Compound; Symmetry; Case; Method; Remark; Average DOS within approximately ±0.2 eV of the Fermi level [states/eV per atom]
sodium cadmium silicide Na₂CdSi; F4̄3m; (110) facet, 4.9 Å thick; r²SCAN; doubtful; 0.070